| compound | symmetry | system | theory | result |
|---|---|---|---|---|
| NiCo₃Si₈ | Pm3̄m | point defect Ga_Si, 1 in 16 | DFT (LDA) | electronic DOS in a window of about ±0.4 eV centered on the Fermi energy 0.332 states/eV per atom |
| Mo₂SSe₃ | P6̄m2 | point defect Sb_Mo (site 1 of 3), 1 in 12 | PBE+D3(BJ) | calculated gap between the highest occupied and lowest unoccupied levels 0.000 eV |